Calculated properties

LaRh2Si2 (I4/mmm) (on the lattice of URh2Si2) was studied in PET-OMat-S (machine-learned potential), where its maximum zone-centre phonon frequency ω_max of the modelled cell equals 411.9 cm^-1.
Within PET-OMat-S (machine-learned potential), TiOsPb (Cmcm) is found to have a maximum zone-centre phonon frequency ω_max of the modelled cell of 257.3 cm^-1.
Within SevenNet-l3i5 (machine-learned potential), ordered Al0.5Ga0.5B2 (Fddd) is found to have a maximum zone-centre phonon frequency ω_max of the modelled cell of 892.1 cm^-1 and an energy relative to the Immm ordering of -2.735 meV per atom.